{"compound": "β-TaNO", "space_group": "P21/c", "system": "neutral N vacancy, 24-atom cell", "method": "PBE", "mean outward displacement of first-shell atoms from the defect site [Å]": 0.009, "largest displacement magnitude among host-lattice atoms [Å]": 0.100}
{"compound": "SnSi5C4Ge2", "space_group": "P1, triclinic", "system": "neutral vacancy on the carbon sublattice (V_C) (site 2 of 4), simulation box of 24 atoms", "method": "PBEsol", "mean outward displacement of first-shell atoms from the defect site [Å]": 0.063, "largest displacement magnitude among host-lattice atoms [Å]": 0.257}
{"compound": "TiNbCN", "space_group": "I-4m2", "system": "neutral N vacancy (next to 2 Nb and 4 Ti), 32-atom cell", "method": "PBEsol", "mean outward displacement of first-shell atoms from the defect site [Å]": 0.070, "largest displacement magnitude among host-lattice atoms [Å]": 0.098}
{"compound": "thorium ruthenium boride (ThRu3B2)", "space_group": "P6/mmm, hexagonal", "system": "neutral ruthenium-on-boron antisite (Ru_B), simulation box of 36 atoms", "method": "r²SCAN", "mean outward displacement of first-shell atoms from the defect site [Å]": 0.162, "largest displacement magnitude among host-lattice atoms [Å]": 0.499}
{"compound": "Lu4NiCd", "space_group": "F-43m", "system": "neutral Lu vacancy (next to 2 Ni), 24-atom cell", "method": "PBEsol", "mean outward displacement of first-shell atoms from the defect site [Å]": -0.025, "largest displacement magnitude among host-lattice atoms [Å]": 0.093}
{"compound": "magnesium lead iodide (MgPbI4)", "space_group": "P-3m1, trigonal", "system": "neutral vacancy on the iodine sublattice (V_I) (next to 3 Pb), simulation box of 24 atoms", "method": "PBE+D3(BJ)", "mean outward displacement of first-shell atoms from the defect site [Å]": -0.225, "largest displacement magnitude among host-lattice atoms [Å]": 0.306}
{"compound": "Ge2Si", "space_group": "Pm, monoclinic", "system": "neutral vacancy on the silicon sublattice (V_Si) (site 4 of 4), simulation box of 24 atoms", "method": "PBE", "mean outward displacement of first-shell atoms from the defect site [Å]": -0.312, "largest displacement magnitude among host-lattice atoms [Å]": 0.497}
{"compound": "SnSiO4", "space_group": "Cmmm, orthorhombic", "system": "neutral vacancy on the tin sublattice (V_Sn), biaxially strained by -1.5% in the (010) plane (tetragonal {110}), cell of 24 atoms", "method": "PBEsol", "mean outward displacement of first-shell atoms from the defect site [Å]": 0.010, "largest displacement magnitude among host-lattice atoms [Å]": 0.220}
{"compound": "YScSi2O7", "space_group": "C2", "system": "neutral Si vacancy, 33-atom cell", "method": "LDA", "mean outward displacement of first-shell atoms from the defect site [Å]": -0.221, "largest displacement magnitude among host-lattice atoms [Å]": 1.375}
{"compound": "Sn4S5Te3", "space_group": "Cm", "system": "neutral Te-on-Sn antisite (site 1 of 3), 24-atom cell", "method": "PBEsol", "mean outward displacement of first-shell atoms from the defect site [Å]": 0.049, "largest displacement magnitude among host-lattice atoms [Å]": 0.106}
{"compound": "SnSi5C6", "space_group": "P3m1, trigonal", "system": "neutral vacancy on the carbon sublattice (V_C) (site 6 of 6), simulation box of 36 atoms", "method": "PBE", "mean outward displacement of first-shell atoms from the defect site [Å]": -0.025, "largest displacement magnitude among host-lattice atoms [Å]": 0.179}
{"compound": "lanthanum lutetium yttrium oxide (La2LuYO6)", "space_group": "Pm, monoclinic", "system": "neutral vacancy on the lanthanum sublattice (V_La) (site 1 of 2), simulation box of 30 atoms", "method": "PBEsol", "mean outward displacement of first-shell atoms from the defect site [Å]": 0.249, "largest displacement magnitude among host-lattice atoms [Å]": 0.762}
{"compound": "CdZn5S3Te3", "space_group": "P3m1, trigonal", "system": "neutral tellurium-on-sulfur antisite (Te_S) (site 3 of 3), simulation box of 36 atoms", "method": "LDA", "mean outward displacement of first-shell atoms from the defect site [Å]": 0.215, "largest displacement magnitude among host-lattice atoms [Å]": 0.229}
{"compound": "Mo2Se3Te", "space_group": "Pmn21, orthorhombic", "system": "neutral tellurium-on-selenium antisite (Te_Se) (site 2 of 3), simulation box of 24 atoms", "method": "PBE+D3(BJ)", "mean outward displacement of first-shell atoms from the defect site [Å]": 0.045, "largest displacement magnitude among host-lattice atoms [Å]": 0.074}
{"compound": "Bi5SbSeTe8", "space_group": "P1, triclinic", "system": "neutral selenium-on-tellurium antisite (Se_Te) (site 6 of 8), simulation box of 30 atoms", "method": "PBE+D3(BJ)", "mean outward displacement of first-shell atoms from the defect site [Å]": -0.049, "largest displacement magnitude among host-lattice atoms [Å]": 0.059}
{"compound": "platinum palladium silicide (PtPdSi)", "space_group": "F-43m, cubic", "system": "neutral palladium-on-platinum antisite (Pd_Pt), simulation box of 24 atoms", "method": "r²SCAN", "mean outward displacement of first-shell atoms from the defect site [Å]": 0.021, "largest displacement magnitude among host-lattice atoms [Å]": 0.021}
{"compound": "Ti8Si7Ge", "space_group": "C2/m, monoclinic", "system": "neutral vacancy on the silicon sublattice (V_Si) (site 1 of 5), simulation box of 32 atoms", "method": "PBEsol", "mean outward displacement of first-shell atoms from the defect site [Å]": -0.013, "largest displacement magnitude among host-lattice atoms [Å]": 0.062}
{"compound": "BN", "space_group": "P-6m2", "system": "neutral N vacancy (site 2 of 2), 36-atom cell", "method": "rev-vdW-DF2", "mean outward displacement of first-shell atoms from the defect site [Å]": -0.078, "largest displacement magnitude among host-lattice atoms [Å]": 0.078}
{"compound": "sodium tin antimonide (NaSnSb)", "space_group": "P63mc, hexagonal", "system": "neutral tin-on-sodium antisite (Sn_Na), simulation box of 24 atoms", "method": "r²SCAN", "mean outward displacement of first-shell atoms from the defect site [Å]": -0.049, "largest displacement magnitude among host-lattice atoms [Å]": 0.274}
{"compound": "GeSi2N4", "space_group": "P21/m, monoclinic", "system": "neutral vacancy on the nitrogen sublattice (V_N) (site 1 of 4), simulation box of 28 atoms", "method": "PBEsol", "mean outward displacement of first-shell atoms from the defect site [Å]": -0.096, "largest displacement magnitude among host-lattice atoms [Å]": 0.148}
{"compound": "Pt3Fe", "space_group": "P4/mmm", "system": "neutral Fe vacancy, 32-atom cell", "method": "PBE", "mean outward displacement of first-shell atoms from the defect site [Å]": -0.014, "largest displacement magnitude among host-lattice atoms [Å]": 0.023}
{"compound": "B20 CoGe", "space_group": "P213", "system": "neutral Ge vacancy, 32-atom cell", "method": "PBE", "mean outward displacement of first-shell atoms from the defect site [Å]": -0.037, "largest displacement magnitude among host-lattice atoms [Å]": 0.152}
{"compound": "indium aluminum nitride (InAl3N4)", "space_group": "P3m1, trigonal", "system": "neutral vacancy on the indium sublattice (V_In), simulation box of 32 atoms", "method": "PBE", "mean outward displacement of first-shell atoms from the defect site [Å]": 0.076, "largest displacement magnitude among host-lattice atoms [Å]": 0.203}
{"compound": "Ca3In2As4", "space_group": "Pnnm", "system": "neutral Ca vacancy (10-fold site), 36-atom cell", "method": "PBEsol", "mean outward displacement of first-shell atoms from the defect site [Å]": -0.012, "largest displacement magnitude among host-lattice atoms [Å]": 0.268}